## amorphous In-Ga-Zn oxide (In:Ga:Zn = 1:3:2), O atom (bonded to 1 In, 2 Ga and 1 Zn at 1.83 to 2.52 Å), defect-free, quenched sample 8
DFT (r2SCAN) results
remark: such values missed their lab check; a learned potential made the glass
¹⁷O quadrupole coupling C_Q (eQV_zz/h): -2.21 MHz
asymmetry parameter of the nuclear quadrupole interaction: 0.66